DFT results

compound & case & functional & remark & ΔE relative to the O-site average, q = +2 [eV] \\
\hline
O vacancy in low-density a-InGaZnO4 (density 5.53 g/cm³) & mean over O sites bonded to 2 In + 2 Ga & DFT (r2SCAN) & a learned potential made the glass; not checked against measurements & -0.23 \\